[r2SCAN+U] Ba₄YMo₃O₁₂ (space group Immm, orthorhombic): electron density of states mass = 7.3 m_e, effective density of conduction states at 300 K = 5e+20 per cm³, distance to the next conduction band of its spin = 0.07 eV, hole mass = 3.5 m_e, hole density of states mass = 3.4 m_e, effective density of valence states at 300 K = 1.6e+20 per cm³
[DFT-r2SCAN] Nb2V4Co3N3 (space group C2/c): electrons per atom (filled shells, Nb 4d) = 4.1, band centre from the Fermi level (filled shells, Nb 4d) = -2.69 eV, electrons per atom (filled shells, V 3d) = 3.7, band centre from the Fermi level (filled shells, V 3d) = -2.84 eV, electrons per atom (filled shells, Co 3d) = 7.7, band centre from the Fermi level (filled shells, Co 3d) = -2.67 eV
[DFT-r2SCAN] Sc₂OsZn (space group P4/mmm, tetragonal): wavelength (dip in reflectance) = 750 nm, reflectance (dip in reflectance) = 45 %
[DFT-r2SCAN] Rh₄Ir₅ (space group I4/mmm, tetragonal): volume = 14.0 Å³ per atom
[DFT-r2SCAN] NbZnGaAl (space group I4̄m2, tetragonal): reflectance (450 nm) = 45 %, reflectance (550 nm) = 44 %, reflectance (633 nm) = 46 %, reflectance (650 nm) = 46 %
[r2SCAN+U] Fe₃F₈·2H₂O (space group P1̄, triclinic): net magnetic moment = 0.24 μB per atom
[DFT-r2SCAN] BaPd₂InSb (space group P4/nmm, tetragonal): volume = 24.5 Å³ per atom
[r2SCAN+U] Na₃Mn₃GeO₈ (space group C2/m, monoclinic): electron density of states mass = 2.5 m_e, effective density of conduction states at 300 K = 1e+20 per cm³, distance to the next conduction band of its spin = 0.16 eV, distance to the conduction bottom of the other spin = 0.05 eV, hole mass = 3.9 m_e, hole density of states mass = 5.6 m_e
[DFT-r2SCAN] La₅GeSi₂ (space group I4/mcm, tetragonal): magnetisation = 0.049 T, spin polarisation at Fermi level = 48 %
[DFT-r2SCAN] copper hydrogen phosphate (CuHPO₄) (space group R3̄, rhombohedral): bulk modulus = 44 GPa
[r2SCAN with spin–orbit coupling] TlCaSbI₆ (space group P312, trigonal): r2SCAN gap with the coupling = 1.77 eV
[r2SCAN shifted to the HSE06 gap] RaAl₂O(BO₃)₂ (space group R32, rhombohedral): refractive index at long wavelengths = 1.54, electronic permittivity = 2.38, refractive index at 589 nm = 1.56, birefringence at long wavelengths = 0.045, birefringence at 589 nm = 0.047, Abbe number = 71
[r2SCAN+rVV10] C₁₈H₁₇FO₄ (space group P1̄, triclinic): hole mass (at 3° from [1−10]) = 2.0 m_e, hole mass (at 15° from [110]) = 8.6 m_e, hole mass (at 14° from the normal to the ab plane) = 20 m_e
[DFT-r2SCAN] Ba₅Mg₄Ag₄ (space group I4/m, tetragonal): states at the Fermi level per eV per atom of its element (Ba 5d) = 1.12, states at the Fermi level per eV per atom of its element (Ag 4d) = 0.035
[DFT-r2SCAN] Ca3In2Ga4 (space group C2/m): mean interband ε2 from 800 to 2500 nm = 23
[DFT-HSE06] CaPuIrO₆ (space group P3̄1c, trigonal): calculated least direct gap = 0.96 eV